Simulation summary

We ran HSE06 on a substitutional Zn impurity at the In site (next to 4 As) in ordered In0.6Ga0.4As0.4Sb0.6 in F222 (substitution level 1/9) (remark: doubtful: it includes the strain energy of another functional's geometry) and found that its substitution energy is 0.65 eV.
We ran PBEsol on a substitutional Ga impurity at the Al site (next to 11 Mo and 1 Nb) in NbMo11Al4 in Amm2 (substitution level 1/8) and found that its substitution energy is 0.14 eV.